We ran DFT-r2SCAN on the (100) surface of Gd2Si2O7 (space group Pnma) (ending in Si over 2 O) and found that its tensile surface stress averaged over directions is 0.3 N/m. When a (100)-oriented surface of Hf2CuAu (space group P4mm, No. 99) (outermost layer a half layer of HfCu, subsurface HfAu) is calculated with DFT-r2SCAN, the tensile surface stress averaged over directions is 2.3 N/m. When a (10-1)-oriented surface of Ta2S3 (space group P21/m, No. 11) (outermost layer S, subsurface S and S) is calculated with DFT-r2SCAN, the tensile surface stress averaged over directions is 0.6 N/m. We ran r2SCAN+rVV10 on a (210)-oriented surface of TaTe4 (tantalum tetratelluride) (space group P4/mcc, No. 124) (outermost layer Te, subsurface Te, a half layer of Te and Te) and found that its tensile surface stress averaged over directions is 0.2 N/m. We ran DFT-r2SCAN on a (01-11)-oriented surface of Li3PrSb2 (space group P-3m1, No. 164) (outermost layer a half layer of Li, subsurface Li and Sb) and found that its tensile surface stress averaged over directions is 0.4 N/m. When a (10-11)-oriented surface of SrGa2Sb2 (space group R-3m, No. 166) (outermost layer Ga, subsurface Sb) is calculated with r2SCAN+rVV10, the tensile surface stress averaged over directions is 1.2 N/m. When the (001) surface of Co3Ga (space group Pmmn) (ending in CoGa over 2 Co) is calculated with DFT-r2SCAN, the tensile surface stress averaged over directions is 2.9 N/m. We ran DFT-r2SCAN on a (100)-oriented surface of HfZr4TiSi4 (space group P4/m, No. 83) (outermost layer a half layer of Hf, subsurface Si) and found that its tensile surface stress averaged over directions is 1.5 N/m. We ran DFT-r2SCAN on a (103)-oriented surface of SrRh2Ge2 (space group I4/mmm, No. 139) (outermost layer Rh, subsurface Ge) and found that its tensile surface stress averaged over directions is -0.3 N/m. When a (101)-oriented surface of HfCo2Si2 (space group I4/mmm, No. 139) (outermost layer a half layer of Hf, subsurface Co) is calculated with DFT-r2SCAN, the tensile surface stress averaged over directions is 0.4 N/m. We ran DFT-r2SCAN on a (10-10)-oriented surface of Pt2In3 (space group P-3m1, No. 164) (outermost layer a half layer of In, subsurface PtIn) and found that its tensile surface stress averaged over directions is 1.3 N/m. We ran DFT-r2SCAN on a (0001)-oriented surface of Ta5Al3C (space group P63/mcm, No. 193) (outermost layer a half layer of Ta2C, subsurface Ta3Al3) and found that its tensile surface stress averaged over directions is 1.6 N/m. When a (011)-oriented surface of MgZnRhO4 (space group Imma, No. 74) (outermost layer a half layer of Rh, subsurface Zn) is calculated with DFT-r2SCAN, the tensile surface stress averaged over directions is -1.9 N/m. When a (001)-oriented surface of Li5NbO5 (space group C2/m, No. 12) (outermost layer a half layer of Li, subsurface Li and O) is calculated with DFT-r2SCAN, the tensile surface stress averaged over directions is 0.2 N/m. We ran DFT-r2SCAN on the (112) surface of UFeGa5 (space group P4/mmm) (ending in 2 Ga over UFeGa) and found that its tensile surface stress averaged over directions is 0.7 N/m. When a (011)-oriented surface of Hf2N2S (space group Immm, No. 71) (outermost layer N, subsurface Hf) is calculated with DFT-r2SCAN, the tensile surface stress averaged over directions is 0.6 N/m.